[HSE06 with spin–orbit coupling] Sr2TeS in R-3m, holes in the valence band: maximum PF/τ at 300 K = 2.9 ×10¹⁰ W/(m K² s), maximum PF/τ at 600 K = 8.2 ×10¹⁰ W/(m K² s), maximum PF/τ at 900 K = 17 ×10¹⁰ W/(m K² s)
[r2SCAN meta-GGA] GdBiO3 in R-3, at 300 K: κL,a = 3.4 W m-1 K-1, lattice thermal conductivity κl in the b direction = 3.4 W m-1 K-1, LTC along the c-axis = 2.9 W m-1 K-1
[r2SCAN+U] YCoF6 in C2: frequency of the highest phonon mode = 619 cm^-1, highest LO phonon frequency at Γ = 619 cm^-1
[r2SCAN meta-GGA] NaLa(SO4)2·H2O in P3121 (remark: signs depend on the cell's orientation): second harmonic generation (SHG) coefficient d11 = -0.01 pm/V
[r2SCAN meta-GGA] Sr2P7Br in P213: smallest phosphorus–phosphorus separation d_min = 2.16 Å, nearest-neighbour Sr–Br distance = 3.14 Å, nearest-neighbour Sr–P distance = 3.14 Å
[r2SCAN+rVV10] ZnCl2 in Pna21, at 300 K: grain-interior phonon thermal conductivity parallel to a at 100 nm grain size = 0.83 W m-1 K-1, lattice thermal conductivity along the b axis within a single 100 nm grain = 0.68 W m-1 K-1, grain-interior phonon thermal conductivity parallel to c at 100 nm grain size = 0.90 W m-1 K-1
[r2SCAN meta-GGA] LiNiH3 in Pm-3m: electron–phonon coupling constant λ = 0.27, relative contribution of the three lowest phonon branches to λ = 12 %, superconducting critical temperature Tc = 0.00 K, Tc (anisotropic) = 0.00 K, phonon-enhanced Sommerfeld coefficient = 2.1 mJ/(K² mol of formula units), Fermi-level density of states g(EF) summed over spin = 0.14 per eV per atom
[r2SCAN meta-GGA] La3UO6Cl3 in P63/m (remark: without LO-TO splitting): highest-frequency Γ mode without LO–TO splitting = 703 cm^-1
[r2SCAN meta-GGA] Ca3BN3 in P4/mmm, at 600 K: median heat-carrier MFP = 8.4 nm, median group speed of heat-conducting phonon modes = 3.6 km/s, median phonon scattering time for heat-carrying modes = 2.3 ps
[HSE06 with spin–orbit coupling] ZnIn2SnP4 in I-42m: σ/τ at zero doping and T = 900 K = 0.00065 ×10¹⁸ per Ω m s
[r2SCAN meta-GGA] Al5C3N in P63mc (remark: signs depend on the cell's orientation): electronic EO coefficient r33^el = 0.21 pm/V, electronic EO coefficient r13^el = -0.48 pm/V, electronic EO coefficient r51^el = -0.44 pm/V
[r2SCAN meta-GGA] SrFe4Sb12 in Im-3: average linear thermal expansion coefficient at 1000 K = 14.2 ppm/K, average linear thermal expansion coefficient at 1300 K = 14.2 ppm/K